* LaCoAl5 (P4/mmm, tetragonal), under 1.5 GPa: DFT-PBEsol (remark: without LO-TO splitting) highest optical phonon frequency at Γ 382 cm⁻¹
* Mg2Zn2Se3Te (Cm, monoclinic): HSEsol calculated bandgap 2.39 eV
* Ga2AsSb (P3m1, trigonal), uniaxial strain ε = -1.2% along [11-20]: DFT-PBEsol E_strained − E_unstrained 0.935 meV per atom, σ (uniaxial, tension positive) -1.063 GPa
* BeSiBiSb (Cc): DFT-r2SCAN directionally averaged hole effective mass (harmonic mean) 0.170 m_e, Γ-point frequency of the computational cell's topmost phonon branch 494.4 cm⁻¹, E_mix (ref. BeSiSb2 and BeSiBi2, both I-42d) 0.801 meV per atom